an extra Co atom in amorphous SiOCN with 11% H (charge +2, Fermi level at mid-gap, mean over cells' lowest sites) was studied in HSE06 on r2SCAN geometries (remark: not checked against measurements; the glass is a bond-switching model), where its solution energy (against a free Co atom) equals -0.40 eV. Within optB86b-vdW on r2SCAN geometries, a substitutional zinc impurity at the aluminum site in TiAlN2 (titanium aluminum nitride) [I41/amd] (an ordered alloy) (remark: not checked against measurements) is found to have a solution energy (against bulk Zn and bulk Al) of 2.48 eV.